Formula  Space group  Functional  Result
FeNi$_{2}$ZnN  P4/mmm  r²SCAN  ε$_{2}$^inter(0.5 eV) 28; ε$_{2}$^inter(0.75 eV) 22; ε$_{2}$^inter(1 eV) 21; ε$_{2}$^inter(1.25 eV) 24; ε$_{2}$^inter(1.5 eV) 22; ε$_{2}$^inter(2 eV) 13
La3Ni2Si7  Cmmm  r²SCAN  ε$_{2}$^inter(3 eV) 16; ε$_{2}$^inter(5 eV) 9.0
ScPt$_{2}$Cu  P4/mmm  r²SCAN  ε$_{2}$^inter(0.5 eV) 5.2; ε$_{2}$^inter(0.75 eV) 11; ε$_{2}$^inter(1 eV) 16; ε$_{2}$^inter(1.25 eV) 27; ε$_{2}$^inter(1.5 eV) 46; ε$_{2}$^inter(2 eV) 35
Ir3Ge4  C2/m  r²SCAN  ε$_{2}$^inter(3 eV) 12; ε$_{2}$^inter(5 eV) 12
Mg2IrB6  Pbam  r²SCAN  ε$_{2}$^inter(3 eV) 10; ε$_{2}$^inter(5 eV) 10
CaZn10In  Pmmm  r²SCAN  ε$_{2}$^inter(3 eV) 12; ε$_{2}$^inter(5 eV) 2.8
La$_{2}$Rh$_{2}$Ga$_{3}$  C2/m  r²SCAN  ε$_{2}$^inter(0.5 eV) 61; ε$_{2}$^inter(0.75 eV) 47; ε$_{2}$^inter(1 eV) 32; ε$_{2}$^inter(1.25 eV) 24; ε$_{2}$^inter(1.5 eV) 20; ε$_{2}$^inter(2 eV) 18
PdPt9Ga2  P4/mmm  r²SCAN  ε$_{2}$^inter(3 eV) 13; ε$_{2}$^inter(5 eV) 5.9
YPt$_{6}$Sn  P4/mmm  r²SCAN  ε$_{2}$^inter(0.5 eV) 22; ε$_{2}$^inter(0.75 eV) 27; ε$_{2}$^inter(1 eV) 24; ε$_{2}$^inter(1.25 eV) 27; ε$_{2}$^inter(1.5 eV) 36; ε$_{2}$^inter(2 eV) 28
Rh3GaB  P63/mmc  r²SCAN  ε$_{2}$^inter(3 eV) 12; ε$_{2}$^inter(5 eV) 9.1
Sn5TeS4  C2/m  r2SCAN+rVV10  ε$_{2}$^inter(0.5 eV) 10; ε$_{2}$^inter(0.75 eV) 11; ε$_{2}$^inter(1 eV) 15; ε$_{2}$^inter(1.25 eV) 21; ε$_{2}$^inter(1.5 eV) 25; ε$_{2}$^inter(2 eV) 36
CaPd$_{6}$Ag$_{5}$  Immm  r²SCAN  ε$_{2}$^inter(0.5 eV) 61; ε$_{2}$^inter(0.75 eV) 17; ε$_{2}$^inter(1 eV) 15; ε$_{2}$^inter(1.25 eV) 16; ε$_{2}$^inter(1.5 eV) 15; ε$_{2}$^inter(2 eV) 15
BaPtIn$_{2}$Sn  I4mm  r²SCAN  ε$_{2}$^inter(3 eV) 10; ε$_{2}$^inter(5 eV) 6.1
HfPd$_{6}$Au$_{2}$  C2/m  r²SCAN  ε$_{2}$^inter(0.5 eV) 72; ε$_{2}$^inter(0.75 eV) 62; ε$_{2}$^inter(1 eV) 42; ε$_{2}$^inter(1.25 eV) 35; ε$_{2}$^inter(1.5 eV) 32; ε$_{2}$^inter(2 eV) 21
La$_{2}$Ag$_{2}$Zn$_{3}$  C2/m  r²SCAN  ε$_{2}$^inter(0.5 eV) 92; ε$_{2}$^inter(0.75 eV) 76; ε$_{2}$^inter(1 eV) 54; ε$_{2}$^inter(1.25 eV) 34; ε$_{2}$^inter(1.5 eV) 27; ε$_{2}$^inter(2 eV) 14
BaPd$_{4}$Si$_{12}$  Im-3  r²SCAN  ε$_{2}$^inter(3 eV) 18; ε$_{2}$^inter(5 eV) 7.6